Simulation summary

formula & space group & system & method & remark & result \\
\hline
C12H10CdN2O8 & P2/c & Cl on O's site, site 4g at 0.04 0.2 0.61, in equilibrium with the phases into which the crystal would decompose & r2SCAN+rVV10 with HSE06 band edges & further charges may be stable & energy of defect formation with the Fermi level at the gap centre 1.17 eV \\
In3CrS6 & R3 & - & r2SCAN + SOC & - & magnetocrystalline anisotropy energy per unit volume 0.0026 MJ/m³; magneto-crystalline anisotropy energy E$_{MCA}$ 0.0034 meV per magnetic atom \\